When Be3S5Zn2 (R3m) is calculated with PBEsol, the min. optical phonon freq. at Γ (imag. as negative) is 58.97 cm^-1, the average high-frequency dielectric constant is 5.655, the directionally averaged long-wavelength refractive index is 2.378 and the birefringence (ne − no) is 0.026. We ran r2SCAN on As2BaCa (P-6m2) and found that its min. optical phonon freq. at Γ (imag. as negative) is 99.62 cm^-1. When CGeSi8 (R3m) is calculated with PBEsol, the min. optical phonon freq. at Γ (imag. as negative) is 68.16 cm^-1. We ran MACE-MPA-0 (machine-learned potential) on CdGeSe4SnZn (Pm) and found that its min. optical phonon freq. at Γ (imag. as negative) is 44.29 cm^-1. When In2AlP2As (Cm) is calculated with r2SCAN, the min. optical phonon freq. at Γ (imag. as negative) is 64.32 cm^-1, the average lattice thermal conductivity at room temperature is 22.12 W/m-K and the mean κ_lat of the monoisotopic crystal at room temperature is 22.18 W/m-K. When S3SeVW (P3m1) ((0001)-plane biaxial strain: +0.5%) is calculated with rVV10, the min. optical phonon freq. at Γ (imag. as negative) is 27.49 cm^-1. We ran PET-OMAD-S (machine-learned potential) on orthorhombic O4SnW ((100)-plane biaxial strain: +0.75%) and found that its min. optical phonon freq. at Γ (imag. as negative) is -29.36 cm^-1. When Ca2GaZn (Fm-3m) (constrained to the Ca2AuGa lattice) is calculated with vdW-DF3-opt1, the min. optical phonon freq. at Γ (imag. as negative) is 84.47 cm^-1. When CaSr3S4 (P4/mmm) (+3% biaxial strain in the (100) plane, other dimensions held) is calculated with PBEsol, the min. optical phonon freq. at Γ (imag. as negative) is 61.57 cm^-1, the average high-frequency dielectric constant is 4.810 and the directionally averaged long-wavelength refractive index is 2.193. We ran r2SCAN on SiO2 (Ibam) and found that its min. optical phonon freq. at Γ (imag. as negative) is -45.39 cm^-1, its average high-frequency dielectric constant is 2.343 and its directionally averaged long-wavelength refractive index is 1.531. Measurements on SiO2 (amorphous, fused silica glass) find a refractive index of 1.458 (at 589 nm). Measurements on SiO2 (α-quartz, P3121) find an electronic permittivity of 2.4. We ran r2SCAN on Cd5SSeTe3 (R3m) and found that its min. optical phonon freq. at Γ (imag. as negative) is 21.34 cm^-1. When Ca2LaO6Ta (R-3) (at a pressure of 10 GPa) is calculated with r2SCAN, the min. optical phonon freq. at Γ (imag. as negative) is 91.92 cm^-1, the average high-frequency dielectric constant is 4.121, the directionally averaged long-wavelength refractive index is 2.030 and the birefringence (ne − no) is -0.031. We ran HSE06+D3(BJ) on In2Ga2S3Se (R3m) (-1% biaxial strain in the (0001) plane) and found that its min. optical phonon freq. at Γ (imag. as negative) is 23.93 cm^-1. We ran PET-OMAD-S (machine-learned potential) on Se2Sn7Te5 (C2/m) (strained +4.5% in shear between [100] and [010]) and found that its min. optical phonon freq. at Γ (imag. as negative) is -31.59 cm^-1. When La2Y2PSbBi2 (P2/m) (-2.4% biaxial strain in the (100) plane) is calculated with PBEsol, the min. optical phonon freq. at Γ (imag. as negative) is 53.36 cm^-1. We ran r2SCAN on In4GeO8 (C2/m) and found that its min. optical phonon freq. at Γ (imag. as negative) is 46.74 cm^-1, its average high-frequency dielectric constant is 4.150 and its directionally averaged long-wavelength refractive index is 2.037. When Na2TlInBr4 (P2/m) is calculated with r2SCAN, the min. optical phonon freq. at Γ (imag. as negative) is 27.72 cm^-1, the average high-frequency dielectric constant is 3.760 and the directionally averaged long-wavelength refractive index is 1.939. We ran PBEsol on Co4NbNi (F-43m) and found that its min. optical phonon freq. at Γ (imag. as negative) is 80.34 cm^-1. When Be2Cd2SeTe3 (Fmm2) is calculated with PET-OMAD-S (machine-learned potential), the min. optical phonon freq. at Γ (imag. as negative) is 60.22 cm^-1, the average lattice thermal conductivity at room temperature is 7.195 W/m-K and the mean κ_lat of the monoisotopic crystal at room temperature is 7.442 W/m-K. When Pb2MgSn3Se6 (C2/m) is calculated with r2SCAN, the min. optical phonon freq. at Γ (imag. as negative) is -41.39 cm^-1. We ran PBEsol on hexagonal GeO2 and found that its min. optical phonon freq. at Γ (imag. as negative) is 114.1 cm^-1. When Ag5Sn (R32) is calculated with LDA, the min. optical phonon freq. at Γ (imag. as negative) is 70.02 cm^-1. We ran PBEsol on AlBaFGe (P4/nmm) and found that its min. optical phonon freq. at Γ (imag. as negative) is 74.67 cm^-1. When InAlPSb (P2221) is calculated with HSE06, the min. optical phonon freq. at Γ (imag. as negative) is 53.93 cm^-1. When AlB2-type B2Hf (+2.25% biaxial (10-10) strain at constant perpendicular cell length) is calculated with HSE06, the min. optical phonon freq. at Γ (imag. as negative) is 416.9 cm^-1. We ran PBEsol on GeMn2Se4 (Cmmm) (remark: not the ground state) and found that its min. optical phonon freq. at Γ (imag. as negative) is 67.46 cm^-1. When Cl3F (Cmc2_1) (at a pressure of 2 GPa) is calculated with r2SCAN+D3(BJ), the min. optical phonon freq. at Γ (imag. as negative) is -26.37 cm^-1. We ran PBEsol on BiInO8Ta2 (P-1) ((001)-plane biaxial strain: +0.8%) and found that its min. optical phonon freq. at Γ (imag. as negative) is 51.53 cm^-1. When Ti3Co2Ir3 (P-62m) is calculated with PBEsol, the min. optical phonon freq. at Γ (imag. as negative) is 86.62 cm^-1. We ran r2SCAN on F6LiRb2Rh (Fm-3m) and found that its min. optical phonon freq. at Γ (imag. as negative) is 102.2 cm^-1. When Br6CdCsGa (P312) is calculated with r2SCAN, the min. optical phonon freq. at Γ (imag. as negative) is 36.00 cm^-1. When β-Ga2O3 (at a pressure of 5 GPa) is calculated with PBEsol, the min. optical phonon freq. at Γ (imag. as negative) is 105.1 cm^-1, the average lattice thermal conductivity at room temperature is 18.89 W/m-K and the mean κ_lat of the monoisotopic crystal at room temperature is 19.10 W/m-K. Experiment gives Ga2O3 (β, C2/m) at ambient pressure a thermal conductivity of 21 W/(m K).